PBEsol gives orthorhombic TaMnIr2 (Pmmm) (at 4 GPa) (remark: not the ground state) a longest Mn–neighbour distance in the first coordination sphere of 2.731 Å and a volume strain ε_V of -1.369 %.